First-principles data

GGA-PBE gives rhombohedral Fe2Co4InAl (R-3m, No. 166) (+3.6% biaxial strain in the (0001) plane, other dimensions held) (remark: doubtful) a density of states N(E) averaged over approximately EF ± 0.2 eV of 0.393 states/eV per atom and a spin polarisation of the electronic states near the Fermi level of 11.98 %.

DFT-LDA gives rock-salt ScN (Fm-3m) a density of states N(E) averaged over approximately EF ± 0.2 eV of 0.034 states/eV per atom, a modulus of rigidity (Hill average) of 178.0 GPa, an aggregate Young's modulus Y (VRH) of 424.4 GPa, a single-crystal elastic constant C11 of 469.5 GPa, a single-crystal elastic constant C12 of 110.1 GPa and a single-crystal elastic constant C44 of 176.8 GPa.

GGA-PBE gives a 2D slab of NbSSe a density of states N(E) averaged over approximately EF ± 0.2 eV of 0.896 states/eV per atom.

r²SCAN+rVV10 predicts that monoclinic PtPd2Ni3Si3 (Pm, No. 6) (+1% biaxial strain in the (001) plane) has a density of states N(E) averaged over approximately EF ± 0.2 eV of 0.232 states/eV per atom.

GGA-PBEsol predicts that monoclinic CoPd2Fe (P2/m, No. 10) has a density of states N(E) averaged over approximately EF ± 0.2 eV of 0.955 states/eV per atom, a mean carrier speed at the Fermi energy of 3.164 10⁵ m/s, a spin polarisation of the electronic states near the Fermi level of -70.84 %, a largest single-site spin moment (m_max) of 2.947 μB, a Drude ħω_p (rms average over x, y and z) of 6.165 eV and an orientationally averaged ρλ figure of merit of 7.689 10⁻¹⁶ Ω m².

TPSS gives monoclinic NbWAs2P2 (Cm, No. 8) a density of states N(E) averaged over approximately EF ± 0.2 eV of 0.464 states/eV per atom.

rSCAN predicts that Ca2Fe2OS2F2 (I4/mmm) has a density of states N(E) averaged over approximately EF ± 0.2 eV of 0.273 states/eV per atom, a spin polarisation of the electronic states near the Fermi level of -51.03 % and a largest single-site spin moment (m_max) of 3.478 μB.

GGA-PBE gives γ-TiAl (P4/mmm) a density of states N(E) averaged over approximately EF ± 0.2 eV of 0.888 states/eV per atom, a mean carrier speed at the Fermi energy of 3.714 10⁵ m/s and a ΔE relative to P-6m2 of -156.9 meV/atom.

RPBE predicts that B2 WMo has a density of states N(E) averaged over approximately EF ± 0.2 eV of 0.543 states/eV per atom and a mean carrier speed at the Fermi energy of 6.005 10⁵ m/s.

GGA-PBE predicts that full-Heusler Co2MnSb (remark: doubtful) has a density of states N(E) averaged over approximately EF ± 0.2 eV of 0.408 states/eV per atom and a spin polarisation of the electronic states near the Fermi level of 7.01 %.

r²SCAN predicts that hexagonal TiMo3N4 (P-6m2, No. 187) (+2% biaxial strain in the (11-20) plane) has a density of states N(E) averaged over approximately EF ± 0.2 eV of 0.421 states/eV per atom, an E(ε) − E(0) of 17.65 meV/atom and a mean in-plane stress σ∥ (positive = tensile) of 14.05 GPa.

PBE+D3(BJ) predicts that trigonal AuInAsI (P3m1, No. 156) has a density of states N(E) averaged over approximately EF ± 0.2 eV of 0.537 states/eV per atom and a mean carrier speed at the Fermi energy of 4.760 10⁵ m/s.

GGA-PBEsol predicts that IrCu2 (P-3m1) (-3% biaxial strain in the (0001) plane) has a density of states N(E) averaged over approximately EF ± 0.2 eV of 0.581 states/eV per atom and an E(ε) − E(0) of 42.26 meV/atom.

GGA-PBEsol gives C15 LaNi2 (Fd-3m, No. 227) a density of states N(E) averaged over approximately EF ± 0.2 eV of 0.553 states/eV per atom.

GGA-PBE gives NbC (Fm-3m) (on the lattice of VC) a density of states N(E) averaged over approximately EF ± 0.2 eV of 0.294 states/eV per atom, a mean carrier speed at the Fermi energy of 9.442 10⁵ m/s, a Drude ħω_p (rms average over x, y and z) of 8.747 eV and an orientationally averaged ρλ figure of merit of 6.139 10⁻¹⁶ Ω m².

DFT-LDA gives hexagonal Hf2MoNbN4 (P-6m2, No. 187) a density of states N(E) averaged over approximately EF ± 0.2 eV of 0.424 states/eV per atom.